Computed values

compound  system  theory  remark  initial-state contribution to the O 1s binding energy shift from the average over O atoms in the defect-free film [eV]  initial-state O 1s core-level shift (CLS) from the same atom's binding energy in the pristine structure [eV]
amorphous InGaZnO4 quenched at 3 K/ps  O atom (bonded to 2 Ga and 1 Zn; 3.29 Å from the defect) at interstitial H (charge -1; as a hydroxyl; nearest metals Ga at 2.4 Å, Ga at 2.5 Å, Zn at 2.5 Å, Ga at 2.8 Å and In at 2.8 Å)  DFT-r2SCAN  not checked against measurements; a learned potential made the glass; the structure isn't a minimum in HSE06; metals trap two of the electrons, and in HSE06 such forms are almost never as stable as charge +1; includes a lasting rearrangement of the glass; without the cell's charged background, about 0.2 eV higher per unit of positive charge; with the core hole its sign may differ  -0.40  -0.26